PBEsol0 predicts that a free-standing 2D crystal of ordered Hf<sub>0.5</sub>Ti<sub>0.5</sub>Si<sub>0.5</sub>Ge<sub>0.5</sub>Te<sub>4</sub> (remark: doubtful: it includes the strain energy of another functional's geometry) has an E<sub>mix</sub> (reference: HfTiGe<sub>2</sub>Te<sub>8</sub> and HfTiSi<sub>2</sub>Te<sub>8</sub> sheets of the same type) of -0.181 meV per atom.